Computed values

compound  space group  functional  result
F1 O1 Sb1  Pnma, orthorhombic  r²SCAN+rVV10  layer exfoliation energy 24.4 meV/Å^2; E_exf 58 meV/atom; monolayer E_vac − E_VBM 6.91 eV
C11H9CeN2O7  P-1, triclinic  r²SCAN+rVV10  layer exfoliation energy 20.1 meV/Å^2; E_exf 24 meV/atom; monolayer E_vac − E_VBM 3.24 eV; monolayer electron affinity χ 2.38 eV